| Compound | Case | Theory | Remark | Result |
|---|---|---|---|---|
| surface-hydroxylated (0001) α-Al2O3 (areal density of bridging OH = 15.3 nm⁻²) | F atom (bonded to Ta; accepting an H bond from O; one of 5 alike) of intact adsorbed TaF5, coverage 0.73 per nm² | PBEsol ΔSCF on r2SCAN+rVV10 geometries | not checked against measurements; a bond of the surface opens | F 1s CLS (ref. F bonded to Ta in TaF5 gas, heavy-neighbour distance 1.84 Å) -3.25 eV |
| dried amorphous SiO2, with strained, exposed Si and 1.4 free OH per nm² | F atom (bonded to Si of the surface; 0.6 Å below the adsorbate-free surface's top heavy atom) of reacted F2 (split into 2 × F (on Si)), coverage 0.69 per nm² | PBEsol ΔSCF on r2SCAN+rVV10 geometries | not checked against measurements; one small patch, and a learned potential made the glass; the surface is metastable, as it has a lower form; other products may be lower | F 1s core-level shift with respect to F bound to another F in gaseous F2 -4.10 eV |
| uncovered (110) face of molybdenum | F atom (bonded to 3 Mo of the surface; one of 2 alike) of reacted hexafluorobutadiene (split into C4F4 (on Mo) and 2 × F (on Mo)), coverage 0.89 per nm² | RPBE ΔSCF on r2SCAN+rVV10 geometries | not checked against measurements; other products may be lower | ΔE_B(F 1s) vs. C4F6(g) (F bound to C, 1.35 Å from its heavy neighbor) after adding the work function Φ of the adsorbate-free surface -4.53 eV |
| bare amorphous InGaZnO4 substrate | F atom (bonded to C; F-C 1.35 Å; one of 5 alike) of intact adsorbed hexafluorobutadiene, coverage 0.86 per nm² | PBEsol ΔSCF on r2SCAN+rVV10 geometries | not checked against measurements; one small patch, and a learned potential made the glass; a bond of the surface opens | F 1s CLS (ref. F bonded to C in C4F6 gas, heavy-neighbour distance 1.31 Å) -2.30 eV |
| hydroxylated monoclinic HfO2(-111), with 2.3 terminal OH and 2.3 bridging OH per nm² | F atom (bonded to C, and to Hf of the surface) of intact adsorbed CF4, coverage 0.76 per nm² | HSE06 ΔSCF on r2SCAN+rVV10 geometries | not checked against measurements | chemical shift ΔE_b of the fluorine 1s binding energy relative to fluorine bonded to carbon in CF4 vapour -0.97 eV |
| clean Si(100)-p(2×2) surface with asymmetric dimers | F atom (bonded to Si of the surface; one of 3 alike) of reacted SF6 (split into F3S (on Si) and 3 × F (on Si)), coverage 0.85 per nm² | PBEsol ΔSCF on r2SCAN+rVV10 geometries | not checked against measurements; other products may be lower | chemical shift ΔE_b of the fluorine 1s binding energy relative to fluorine bonded to sulfur in SF6 vapour -4.38 eV |